| formula | symmetry | system | functional | remark | smallest-magnitude principal value of the ¹¹B hyperfine tensor [MHz] | middle ¹¹B hyperfine tensor eigenvalue (ordered by magnitude) [MHz] | principal ¹¹B hyperfine coupling constant with the largest absolute value [MHz] | core contribution to A_iso(¹¹B) [MHz] |
|---|---|---|---|---|---|---|---|---|
| BN | F-43m, cubic | B on the N site, charge 0, spin 1, about Cs symmetry, nucleus: B with 3 N at 1.55 to 1.58 Å and 1 B at 1.59 Å, 1.59 Å from the atom with the most spin | HSE06 | the ground state is unsure; in a test radical the isotropic part was over 25% off the all-electron value | -1.35 | -8.37 | -8.43 | 0.13 |
| C | Fd-3m, cubic | B–O defect pair (B_C–O_C), charge -2, spin 1/2, about C1 symmetry, nucleus: B with 1 O at 1.44 Å and 3 C at 1.57 to 1.61 Å, part of the defect, 2.77 Å from the atom with the most spin | HSE06 | in a test radical the isotropic part was over 25% off the all-electron value | 0.13 | -3.06 | -3.82 | 0.10 |
| zincblende GaAs | F-43m, cubic | B–vacancy defect pair (B_Ga–v_Ga), charge 0, spin 3/2, about Cs symmetry, nucleus: B with 4 As at 2.13 to 2.16 Å, part of the defect, 2.13 Å from the atom with the most spin | HSE06 | the ground state is unsure; in a test radical the isotropic part was over 25% off the all-electron value | -1.11 | -2.74 | -2.82 | -0.03 |
| zincblende SiC | - | B–C defect pair (B_Si–C_Si), 3C polytype, charge 0, spin 1/2, about Cs symmetry, nucleus: B with 3 C at 1.64 Å, part of the defect, 2.61 Å from the atom with the most spin | HSE06 | in a test radical the isotropic part was over 25% off the all-electron value | -0.71 | -0.76 | 4.64 | -0.23 |